{"compound": "perovskite SrTiO₃ supercell of 8 formula units with 2 Ti replaced by Ga and 1 O removed", "system": "lowest arrangement found, stress-free, space group Pmm2", "method": "HSE06 on r²SCAN+rVV10 geometries", "remark": "not checked against measurements; its symmetry isn't settled", "calculated VBM–CBM gap [eV]": 3.34}
{"compound": "Al-doped polar orthorhombic ZrO₂ (Pca2₁) with Al on 6.25% of cation sites and charge-compensating vacancies on 1.56% of O sites", "system": "(001) film at -2% biaxial strain, one quasi-random Zr30Al2O63 cell, uniform polarization reversal through the tetragonal structure", "method": "HSE06 on r²SCAN+rVV10 geometries", "calculated VBM–CBM gap (at the transition state) [eV]": 5.12}
{"compound": "polar orthorhombic (Pca21) HfO2 with Sn on 3.12% of the cation sites", "system": "stress-free, one quasi-random Hf31SnO64 cell, uniform polarization reversal with oxygen crossing the cation planes, through Pbcm", "method": "HSE06 on r²SCAN+rVV10 geometries", "calculated VBM–CBM gap (at the transition state) [eV]": 5.55}
{"compound": "a stack of MoS2, WS2 and WS2 (bottom to top) in AbA BaB CbC stacking", "system": "sites lettered from the bottom, anions in capitals, strained to a common lattice", "method": "HSE06 on r²SCAN+rVV10 geometries", "remark": "not checked against measurements", "calculated VBM–CBM gap [eV]": 1.45}
{"compound": "Sn-doped rutile TiO₂ (1 Sn replacing Ti in 8 formula units)", "system": "(101) film clamped to the lattice of MoO2, space group P1", "method": "HSE06 on r²SCAN+rVV10 geometries", "remark": "not checked against measurements; for one orientation of the dopants", "calculated VBM–CBM gap [eV]": 3.73}
{"compound": "Ce-doped polar orthorhombic Hf₀.₅Zr₀.₅O₂ (Pca2₁) with Ce on 18.8% of cation sites", "system": "stress-free, one quasi-random Hf13Zr13Ce6O64 cell, uniform polarization reversal with oxygen crossing the cation planes, through Pbcm", "method": "HSE06 on r²SCAN+rVV10 geometries", "calculated VBM–CBM gap (at the transition state) [eV]": 3.63}
{"compound": "the 180° domain wall on (31-40) in wurtzite SiC", "system": "an IDB* with a kink every 3½ cells, whose step moves those kinks, at -4% biaxial strain across the polar axis", "method": "r²SCAN+rVV10", "remark": "not checked against measurements; small changes of the gap are unreliable", "calculated VBM–CBM gap (of a single domain, on the supercell's k-mesh) [eV]": 2.15, "calculated VBM–CBM gap (with the walls, on the supercell's k-mesh) [eV]": 2.31, "valence-band edge shift with respect to the single domain [eV]": -0.05, "CBM shift with respect to the single domain [eV]": 0.11}
{"compound": "Zr-doped o-HfO₂ (Pca2₁) at 25% of the cation sites, with the dopants layered in successive adjacent cation planes perpendicular to a", "system": "stress-free, Hf24Zr8O64 cell, uniform polarization reversal with the polar and spacer layers swapping roles", "method": "HSE06 on r²SCAN+rVV10 geometries", "remark": "another path to the same state is lower", "calculated VBM–CBM gap (at the transition state) [eV]": 6.37}
{"compound": "Al,Ce-codoped polar orthorhombic (Pca2_1) ZrO₂ with Al on 6.25% and Ce on 3.12% of the cation sites and compensating vacancies on 1.56% of the O sites", "system": "stress-free, one quasi-random Zr29Al2CeO63 cell", "method": "HSE06 on r²SCAN+rVV10 geometries", "remark": "not checked against measurements", "calculated VBM–CBM gap (counting any defect levels) [eV]": 3.48}
{"compound": "Y/Nb-codoped ZrO₂ in the antipolar Pbca phase, 6.25 cation% Y and 6.25 cation% Nb", "system": "clamped to the polar phase's (001) plane at -2% biaxial strain, in its own lowest orientation, one quasi-random Zr28Y2Nb2O64 cell", "method": "HSE06 on r²SCAN+rVV10 geometries", "remark": "not checked against measurements", "calculated VBM–CBM gap (counting any defect levels) [eV]": 4.69}
{"compound": "rocksalt-structured GaN with 8.33% of its cation sites taken by Ca and 8.33% by Ge", "system": "stress-free, one quasi-random Ga40Ca4Ge4N48 cell", "method": "HSE06 on r²SCAN+rVV10 geometries", "remark": "this method missed its lab check", "calculated VBM–CBM gap (counting any defect levels) [eV]": 2.24}
{"compound": "P42/nmc tetragonal Hf₀.₂₅Zr₀.₇₅O₂, Gd on 12.5% of cation sites, compensating O vacancies on 3.12% of O sites", "system": "stress-free, one quasi-random Zr21Hf7Gd4O62 cell", "method": "DFT-HSE06", "remark": "not checked against measurements; the tetragonal cell is distorted, and is tetragonal only on average; 4f levels left out", "calculated VBM–CBM gap (counting any defect levels) [eV]": 5.62}